Compound	Symmetry	Method	Remark	Result
tetragonal Ni₄Sr₂SbAs₃	#115	r²SCAN	-	electrons per atom (filled shells, As 4s) 1.7; band centre from the Fermi level (filled shells, As 4s) -11.51 eV; electrons per atom (filled shells, As 4p) 4.1; band centre from the Fermi level (filled shells, As 4p) -3.79 eV
monoclinic Ho₂NBr₃	#12	r2SCAN+rVV10	-	energy of formation -2.14 eV/atom
orthorhombic Ir₂S₂BrCl	#25	r2SCAN+SOC	-	valence spin splitting 0.00 meV; valence spin splitting coefficient α 0.25 eV Å; conduction spin splitting 11 meV
tetragonal ZrBaAs	#129	r2SCAN+rVV10	metallic, and in good metals electrons carry most of the heat	bulk over shear modulus 1.83; longitudinal sound speed 2.99 km/s; transverse sound speed 1.68 km/s; mean sound speed 1.87 km/s; Debye temperature 175 K; minimum lattice thermal conductivity 0.35 W/(m K)
tetragonal ZnCu₃Ca₂As₄	#115	r²SCAN	-	mean Bader charge (Ca) 1.45 e; mean Bader charge (Cu) 0.04 e; mean Bader charge (Zn) 0.48 e; mean Bader charge (As) -0.87 e
rhombohedral Sc₈As₃P₃S	#166	r²SCAN	-	colour CIELAB (L*) 68; colour CIELAB (a*) 0.00; colour CIELAB (b*) 1; colour CIELAB (C*) 1
monoclinic GaV₂Ti₂	#12	r²SCAN	With all its spins parallel, the crystal lies 54 meV per spin above this order in r2SCAN, which is far less than in the model. So its spins don't follow the model, and none of these values can be relied on	mean spins with what they induce (V) 0.77 μB
monoclinic C₈H₅BrO₃	#14	r2SCAN+rVV10 shifted to the HSE06 gap	-	refractive index at 589 nm (along b) 1.82; refractive index at 589 nm (at 47° from c) 2.06; refractive index at 589 nm (at 35° from a) 2.09
tetragonal AlMoHf₆	#139	r²SCAN	-	absorption of a small sphere in water (400 to 700 nm) 14 μm²/μm³; absorption of a small sphere in water (700 to 1350 nm) 4.4 μm²/μm³
tetragonal In₈PtMg₂	#123	r²SCAN	-	plasma frequency 6.53 eV; rms Fermi velocity 10.4 ×10⁵ m/s; resistivity times mean free path 12.7 ×10⁻¹⁶ Ω m²; lowest plasma frequency 5.60 eV; highest plasma frequency 6.95 eV; resistivity times mean free path along best axis 11.6 ×10⁻¹⁶ Ω m²
tetragonal Au₂Ag₂Ca	#139	r²SCAN	-	plasma frequency 5.82 eV; rms Fermi velocity 9.10 ×10⁵ m/s; resistivity times mean free path 14.1 ×10⁻¹⁶ Ω m²; lowest plasma frequency 4.68 eV; highest plasma frequency 7.61 eV; resistivity times mean free path along best axis 8.19 ×10⁻¹⁶ Ω m²
monoclinic NiCuLi₂F₆	#14	r2SCAN+U	-	mean Bader basin volume (Li) 3.1 Å³; mean Bader basin volume (Cu) 9.0 Å³; mean Bader basin volume (Ni) 8.7 Å³; mean Bader basin volume (F) 12.7 Å³
orthorhombic Zn₃Rh₄V	#47	r²SCAN	-	mean spins with what they induce (V) 0.36 μB
hexagonal Ga₃Mg₆Sr₂	#189	r²SCAN	-	energy of formation -0.22 eV/atom
CrMnIrAl	F-43m	r²SCAN	-	wavelength (dip in reflectance) 450 nm; reflectance (dip in reflectance) 38 %
monoclinic MnRb₃S₃	#14	r2SCAN+rVV10	-	mean Bader basin volume (Rb) 28.8 Å³; mean Bader basin volume (Mn) 12.4 Å³; mean Bader basin volume (S) 36.8 Å³
Tl2PtS2	Pbam	r²SCAN	-	mean Bader charge (Tl) 0.58 e; mean Bader charge (Pt) 0.15 e; mean Bader charge (S) -0.66 e
Y3NiAl	Pnma	r²SCAN	-	interband ε2 (3 eV) 9.6; interband ε2 (5 eV) 5.3
half-Heusler BiPdSc	-	r²SCAN	-	bulk over shear modulus 2.34; longitudinal sound speed 4.14 km/s; transverse sound speed 2.16 km/s; mean sound speed 2.42 km/s; Debye temperature 255 K; minimum lattice thermal conductivity 0.59 W/(m K)
orthorhombic PtPdYCa	#38	r²SCAN	-	unscreened plasma energy of free electrons 4.18 eV; least unscreened plasma energy over polarisations 3.50 eV; lowest plasmon 10.20 eV; plasmonic quality −ε1/ε2 at 633 nm 0.09; sunlight absorbed by an opaque piece 46 %; daylight through a 10 nm film 31 %
tetragonal Sn₄Cu₉Ca	#140	r²SCAN	-	field gradient Vzz (Ca) -0.49 ×10²¹ V/m²; field gradient's asymmetry (Ca) 0.00; quadrupole coupling size (Ca) 0.486 MHz; highest NQR line (Ca) 0.104 MHz; field gradient Vzz (Sn) 10.6 ×10²¹ V/m²; field gradient's asymmetry (Sn) 0.93
LaY4Rh5	P4/mmm	r²SCAN	-	plasma frequency 4.02 eV; rms Fermi velocity 5.10 ×10⁵ m/s; resistivity times mean free path 17.3 ×10⁻¹⁶ Ω m²; lowest plasma frequency 3.96 eV; highest plasma frequency 4.16 eV; resistivity times mean free path along best axis 16.6 ×10⁻¹⁶ Ω m²
tetragonal Rh₂SrSi₂	#139	r²SCAN	-	energy of formation -0.98 eV/atom
tetragonal PtCaGe₂Si	#107	r²SCAN	-	nearest neighbours (Pt–Si) 2.32 Å; nearest neighbours (Pt–Ge) 2.51 Å; nearest neighbours (Ca–Si) 3.25 Å